First-principles data

aluminum, interstitial O diffusion, path: the lowest for long-range travel; DFT (r2SCAN) (remark: the same calculation in PBEsol missed its lab check); migration volume ΔVm = ∂Em/∂P 2.0 Å3; lowest slope of migration energy vs. tensile biaxial strain in the (111) plane among hop orientations -21 meV/%; highest slope of migration energy vs. tensile biaxial strain in the (111) plane among hop orientations -6 meV/%; minimum strain derivative of the migration barrier over orientations, uniaxial stress along [100] (tensile strain positive) -24 meV/%; maximum strain derivative of the migration barrier over orientations, uniaxial stress along [100] (tensile strain positive) 36 meV/%
3-layer WS2 slab with the stacking sequence AbA-CaC-AbA, anions in capital letters, lowest plane first, electric field D/ε0 applied along the stacking axis, positive bottom to top, atoms not allowed to move; HSE06 on r2SCAN+rVV10 geometries (remark: not checked against measurements); calculated band-gap energy at -2 V/nm 1.519 eV; calculated band-gap energy at 0 V/nm 1.776 eV; calculated band-gap energy at 2 V/nm 1.518 eV